Calculated properties

When Rb3AuI4 [Cmmm] is calculated with r²SCAN (remark: without LO-TO splitting), the highest phonon wavenumber at q = 0 (without LO–TO splitting) is 176 cm^-1.
We ran PET-OMat-S (machine-learned potential) on Cu3Ti [Fm-3m] and found that its average volume per atom is 13.0 Å^3/atom.
When Be2LiGaSe4 [I-42m] is calculated with r²SCAN, the average volume per atom is 19.8 Å^3/atom.
We ran GGA-PBEsol on Sc4CS3 [I4/mmm] and found that its incompressibility is 115 GPa.
When TaHf2S2Se4 [P3m1] is calculated with rVV10, the average volume per atom is 23.7 Å^3/atom.
We ran r²SCAN on CdZnSSe [R3m] (uniaxial strain ε = -1.5% along [0001]) and found that its average transverse strain is 0.476 %.
When Ca2La4CoNi3 [Cm] (ε_biax = +2% in the (001) plane) is calculated with HSE, the average volume per atom is 27.1 Å^3/atom.
When Sn2C3Si3 [R3m] is calculated with HSE, the theoretical energy gap is 0.00 eV.
We ran BLYP on RuCoNi2Si8 [P4/mmm] and found that its average volume per atom is 14.7 Å^3/atom.
When NaLiH6PtO6 [P3] is calculated with DSH, the theoretical energy gap is 6.87 eV.
When Hf2Sn [P6_3/mmc] is calculated with GGA-PBEsol, the stiffness matrix element C44 is 46.19 GPa, the Drude plasma energy ħω_p averaged over directions is 2.750 eV, the in-plane Drude plasma frequency is 2.122 eV, the c-axis unscreened plasma energy is 3.700 eV, the orientationally averaged ρλ figure of merit is 28.81 10⁻¹⁶ Ω m² and the ρ0λ within the basal plane is 44.95 10⁻¹⁶ Ω m².
When Cd3ZnSe4 [R3m] (lattice parameters set to Cd3ZnS4 values) is calculated with DD-RSH-CAM, the theoretical direct gap Eg,dir is 2.457 eV.